Simulation summary

[harmonic transition-state theory on RPBE//rev-vdW-DF2] reaction Al(dmap)* → Al* + dmap* on Al-terminated θ-CuAl2(001), dmap: 1-dimethylamino-2-propoxide (remark: DFT didn't follow the whole path): log10(k_f/s⁻¹) at 200 °C = 0.8, log10(k_f/s⁻¹) at 300 °C = 2.9, log10(k_f/s⁻¹) at 400 °C = 4.3, log10 k_b (s⁻¹ per site, unit coverages) at 300 °C = 2.9
[transition-state theory on r2SCAN+rVV10] amorphous-phase Ga₂O₃, reaction Ga-O + H2O → Ga-OH + H-O of one molecule with one Ga-O bond, attack at the Ga of one GaO4 unit, 1.84 Å bond taken as typical, leaving O shared by 3 Ga at 114° and 114° to this bond (remark: not checked against measurements; a learned potential made the glass; other bonds change too; the search is unsure in glasses with a metal; the attacked bond doesn't fully break; no tunnelling or back reaction): log₁₀ of the elementary-step rate constant in s⁻¹ once the molecule has reached the bond, at 400 °C = 2.9, log₁₀ of the pseudo-first-order rate constant per bond in s⁻¹, in equilibrium with gas at 1 bar and 400 °C = -9.1, log₁₀ of the elementary-step rate constant in s⁻¹ once the molecule has reached the bond, at 900 °C = 7.4, log₁₀ of the pseudo-first-order rate constant per bond in s⁻¹, in equilibrium with gas at 1 bar and 900 °C = -3.2
[DFT-HSE06] anatase TiO2 (I41/amd), interstitial Au (remark: a lower state may be missing; spin-orbit coupling matters here, and is left out; less sure for a partly filled d or f shell; the host's gap is unsure; this method missed its lab check): transition level (3+/+) above E_v = 2.60 eV, transition level (3+/+) below E_c = 1.08 eV
[ωB97X-D3(BJ)] the gas-phase silylation Sn(CH3)4 + SiH4 → Sn(SiH3)(CH3)3 + CH4: ΔS of reaction at 1 bar and 298 K = 10.8 J/(mol K), ΔZPE_rxn = 6.0 kJ/mol
[r2SCAN with HSE06 band edges] quartz (silicon(IV) oxide) (P3₂21), Alᵢ center (remark: a lower state may be missing; the host's gap may be too narrow; the carriers probably lie mostly on the host's atoms): transition level (+/−) above E_v = 5.85 eV, transition level (+/−) below E_c = 1.94 eV
[DFT (LDA)] polar orthorhombic Hf₀.₅Zr₀.₅O₂ (space group 29) with cation-site Ga at 12.5% and compensating O vacancies on 3.12% of the O sublattice, coherently strained (111) film, +2% biaxial, disorder represented by one Hf₁₄Zr₁₄Ga₄O₆₂ quasirandom cell, single ferroelectric domain, 1-axis long, 3-axis parallel to the fluorite-referenced polarization (remark: not checked against measurements; the polar phase is strongly distorted): C11 = 291 GPa, C22 = 360 GPa, C33 = 366 GPa, C23 = 124 GPa, C13 = 86 GPa, C12 = 118 GPa
[ωB97X-D3(BJ)] gaseous AsOF3⁻, doublet, anion of: trifluorooxoarsenic: zero-point vibrational energy = 0.235 eV, lowest harmonic frequency = 137 cm⁻¹, highest harmonic frequency = 956 cm⁻¹
[BEEF-vdW on rescaled rev-vdW-DF2 geometries] In_Rh defect 2.3 Å beneath the Al/Rh-terminated (110) surface of RhAl (remark: the same calculation in rev-vdW-DF2 missed its lab check on pure metals; metastable, as a structure with a displaced host atom lies over 1 eV lower): formation energy of substitutional In at the Rh site relative to InH₃(g) − 3/2 H₂(g) and Rh(s) = 1.16 eV, impurity segregation energy, E(this site) − E(same site type 4.3 Å deep) = -0.87 eV
[r2SCAN+rVV10] polar o-phase (Pca21) HfO₂ (011) film with 4 layers of metal ions and vacuum on both sides, P along c, adsorption of 1 OH⁻ on the P+ surface and 1 H⁺ on the P− surface per 37 Å² (remark: not checked against measurements): effective co-ordination number of cation layer 1, counting inwards from the face with positive bound polarisation charge = 5.6, effective co-ordination number of cation layer 2, counting inwards from the face with positive bound polarisation charge = 6.5, effective co-ordination number of cation layer 3, counting inwards from the face with positive bound polarisation charge = 6.7, effective co-ordination number of cation layer 4, counting inwards from the face with positive bound polarisation charge = 5.2
[DFT-HSE06] 2H-tungsten(IV) sulfide (P6₃/mmc), Au_W center (remark: a charge may not be stable; a lower state may be missing): lower limit of the stable charge states = -2 e
[LAK on r2SCAN geometries] amorphous InGaZnO4 (cooled at 270 K/ps), Zn atom (bonded to 4 O at 1.93 to 2.00 Å), defect-free, quenched sample 7 (remark: such values missed their lab check; a learned potential made the glass): C_Q(⁶⁷Zn) = 12.3 MHz
[DFT-HSE06] Te-for-Mo substitution in a freestanding 2H-phase MoTe₂ monolayer (remark: the spin is unsure; may be a broken-symmetry spin state; such sites, shapes and spins missed their lab check): overall spin moment when the charge is +2 = 0.0 μ_B
[r2SCAN+rVV10] clean Mo(110), reaction [C4H9S]* + Mo(PhEt)2 → [C4H9S]Mo(PhEt)* + PhEt (Mo(PhEt)2 = bis(ethylbenzene)molybdenum) at a full inhibitor layer of butanethiol (bound by BuSH → C4H9S* + ½ H2; 5.9 per nm²), less one molecule per cell,, 1.54 nm² of surface per supercell (remark: not checked against measurements; a structure isn't fully relaxed; from a constrained structure, not a true saddle; its electronic state is in doubt): transition-state energy referenced to the reactants at infinite separation = 4.94 eV
[r2SCAN+rVV10] P42/nmc HfO₂ containing 6.25 cation% Sn and non-compensating O vacancies on 1.56% of the O sublattice, unstressed, disorder represented by a single Hf₃₀Sn₂O₆₃ quasirandom cell (remark: the tetragonal cell is distorted, and is tetragonal only on average): effective number of nearest neighbors of Sn = 4.7, mean bond length around Sn = 2.097 angstrom, effective number of nearest neighbors of Hf = 6.5, mean bond length around Hf = 2.129 angstrom, effective number of nearest neighbors of O = 3.3, mean bond length around O = 2.128 angstrom
[LAK on r2SCAN geometries] a-InGaZnO (In:Ga:Zn = 1:2:1), O atom (bonded to 1 In, 1 Ga and 2 Zn at 1.93 to 2.29 Å), undefected host, quenched structure no. 2 (remark: such values missed their lab check; a learned potential made the glass; the sign means little, as η is near 1): nuclear quadrupole coupling constant C_Q of ¹⁷O = -2.10 MHz
[RPBE on r2SCAN geometries] hexagonal NbN (niobium(III) nitride) (P-6m2), Co impurity, chemical potentials bounded by the elemental phases or spontaneous vacancy formation, competing compounds not considered (remark: not checked against measurements): activation energy for interstitial diffusion at equilibrium under Nb-rich conditions, referenced to the most stable site = 5.93 eV, activation energy for interstitial diffusion at equilibrium under N-rich conditions, referenced to the most stable site = 7.84 eV
[HISS] O vacancy with added NH near the interface of amorphous Al₂O₃ on amorphous InGaZnO₄, 6.4 Å into the a-InGaZnO₄ from interface 1 (remark: one site in one model; the defect moves or rebonds away from this site; a lower structure may be missing; the passivant doesn't stay bonded at the defect; includes a wider rearrangement of the stack; not checked against measurements): binding energy with respect to a gas-phase NH radical (positive when bound) for E_F at the valence band edge of amorphous InGaZnO₄ = 6.71 eV, NH binding energy E_b (vs. free radical, positive = bound, E_F at a-InGaZnO₄ midgap) = 3.16 eV
[r2SCAN + a Boltzmann size-effect model] cubic Laves phase Al2Lu (Fd-3m), (110) top surface, current in that plane and perpendicular to [1-10], single crystal with fully diffuse surfaces (remark: not checked against measurements; its bulk resistivity comes from a calculation that missed its lab check): film resistivity ρ at t = 5 nm, T = 295 K = 34.4 micro-ohm cm, film resistivity ρ at t = 10 nm, T = 295 K = 27.6 micro-ohm cm, film resistivity ρ at t = 20 nm, T = 295 K = 23.9 micro-ohm cm
[RPBE//r2SCAN+rVV10] surface-fluorinated bixbyite In₂O₃(111) (F coverage: 3.4 atoms/nm²), reaction In(C2H5)2* + F* → In vacancy + InF(C2H5)2(g) at a top In atom (originally bonded to 3 O and 3 F), periodic surface cell, 1.78 nm² in area (remark: not checked against measurements; a state may be metastable): desorption energy (E_des) of the etch product = 0.99 eV
[scalar-relativistic r2SCAN] single gas-phase pair of neutral H and Sc atoms, lowest-lying state found, rV(r)/(Z_1Z_2) in atomic units (remark: not checked against measurements): interatomic screening function at 0.05 Å separation = 0.712, interatomic screening function at 0.07 Å separation = 0.638, interatomic screening function at 0.1 Å separation = 0.544, interatomic screening function at 0.125 Å separation = 0.482, interatomic screening function at 0.15 Å separation = 0.433, interatomic screening function at 0.2 Å separation = 0.358
[transition-state theory on r2SCAN+rVV10 with rev-vdW-DF2's prefactor] individual W atom on an uncovered RuAl(110) substrate (remark: this method missed its lab check on barriers; the program warned about an electronic state; the slab's magnetism may be an artefact): surface-diffusion hop rate per path, lowest-barrier direction, 25 °C = 7e-17 s⁻¹, surface-diffusion hop rate per path, lowest-barrier direction, 100 °C = 3.9e-11 s⁻¹, surface-diffusion hop rate per path, lowest-barrier direction, 250 °C = 0.00014 s⁻¹, surface-diffusion hop rate per path, lowest-barrier direction, 400 °C = 0.58 s⁻¹
[DFT-r2SCAN] cubic Cu (copper) (Fm-3m), freestanding (111) thin film (t = 1.24 nm), 6 atomic layers thick, top surface covered by an ordered fluorine overlayer at 9 atoms nm⁻², T = 300 K, current ∥ [1-21] (remark: not checked against measurements): G_ball/W = 15.5 G₀/nm, ballistic Landauer conductance per cross-sectional area G/A = 0.967 ×10¹⁵ S/m², ratio of ballistic conductance per cross-sectional area to that of the bulk = 0.857, electrical conductivity normalized to the bulk value for the same constant relaxation time = 0.709, ballistic conductance normalised by that of the bare film for the same transport direction = 0.857
[optB88-vdW//rev-vdW-DF2] decomposition of surface-bound Ta(C₂H₄)(CH₃)₃Cl to surface-bound Ta(CH₃)₃Cl and C₂H₄ on aluminum-terminated Al₃Ta(110) (remark: this method puts whole depositions too far uphill): Δ_rE for separately adsorbed species = -0.60 eV
[DFT-r2SCAN] wurtzite ZnO (P63mc): radial distance R of the 3 nearest O atoms from Zn = 1.97 angstrom, force constant k of the Zn–O stretch (3 nearest O atoms) = 6.0 eV/Å², 4th shortest Zn–O interatomic distance = 1.98 angstrom, Zn–O stretching force constant for the 4th nearest O atom = 5.6 eV/Å²